optB88-vdW predicts that a substitutional Al impurity at the Sn site in Bi2SnPd6 (Cm, monoclinic) (1 of 4 replaced) (remark: doubtful: it includes the strain energy of another functional's geometry) has a substitutional energy of -1.01 eV.
DFT (PBEsol) predicts that Au substituting for Rh (site 1 of 3) in La2Rh5B4 (Fmmm) (1 in 15) has a substitutional energy of 1.82 eV.
hybrid DFT (HSE06) predicts that As substituting for Se (site 1 of 6) in Cd2Zn2Se3Te (Cm) (1 in 12) (remark: doubtful: it includes the strain energy of another functional's geometry) has a substitutional energy of 2.30 eV.
MACE-MPA-0 (machine-learned potential) gives a substitutional Bi impurity at the Zn site in AlGaZnS4 (I-4, tetragonal) (1 of 5 replaced) a substitutional energy of 2.13 eV.
MACE-MPA-0 (machine-learned potential) predicts that a substitutional Cu impurity at the Co site in Al5CoIr4 (P4/mmm, tetragonal) (1 of 4 replaced) has a substitutional energy of 0.72 eV.
MACE-MPA-0 (machine-learned potential) predicts that a substitutional As impurity at the Ge site (site 1 of 5) in Sn5Ge5Si2 (P3m1, trigonal) (1 of 15 replaced) has a substitutional energy of -0.07 eV.
r2SCAN+SOC gives a substitutional Cd impurity at the Mg site in PtIrScMg (P4mm, tetragonal) (1 of 8 replaced) (remark: doubtful: it includes the strain energy of another functional's geometry) a substitutional energy of 1.10 eV.
hybrid DFT (HSE06) predicts that Zr substituting for W in W (Im-3m) (1 in 32) (remark: doubtful) has a substitutional energy of 0.09 eV.
hybrid DFT (HSE06) predicts that a substitutional Hf impurity at the Mo site (site 3 of 3) in Mo5WTa6 (C2/m, monoclinic) (1 of 10 replaced) (remark: doubtful: it includes the strain energy of another functional's geometry) has a substitutional energy of 1.02 eV.
DFT (PBEsol) predicts that a substitutional Te impurity at the S site (site 2 of 2) in ordered Cd0.5Hg0.5S (Pmc21, orthorhombic) (1 of 16 replaced) has a substitutional energy of 0.52 eV.
DFT (r2SCAN) predicts that a substitutional Be impurity at the Pd site in PdSe2 (Pa-3, cubic) (1 of 16 replaced) has a substitutional energy of 0.27 eV.
hybrid DFT (HSE06) gives a substitutional Te impurity at the As site (site 2 of 6) in GaIn6As6Sb (Cm, monoclinic) (1 of 18 replaced) (remark: doubtful) a substitutional energy of 0.57 eV.